First-principles data

1. isolated Mg adatom on H-covered Si(111) (H bound 1:1 to the top-layer Si atoms), without surface reaction: rev-vdW-DF2 (remark: the same calculation in r2SCAN+rVV10 missed its lab check) E_bind vs. free atom (> 0 if bound) 0.14 eV
2. isolated Ir adatom on F-terminated TiN(111) (a full F monolayer in place of the next N layer), surface reaction allowed: PBEsol (remark: the same calculation in r2SCAN+rVV10 missed its lab check; it reacts with the surface, and a lower structure may well be missing; an idealized termination) E_bind vs. free atom (> 0 if bound) 5.41 eV
3. single W adatom on bare wurtzite ZnO(10-10), without surface reaction: r2SCAN+rVV10 (remark: this method missed its lab check; rests on an intact structure that is metastable against reacting with the surface) E_bind vs. free atom (> 0 if bound) 2.73 eV
4. a single Ti adatom on Ti(0001), unreacted with the surface: PBEsol (remark: the same calculation in r2SCAN+rVV10 missed its lab check; the program warned about an electronic state; the slab's magnetism may be an artefact) E_bind vs. free atom (> 0 if bound) 5.09 eV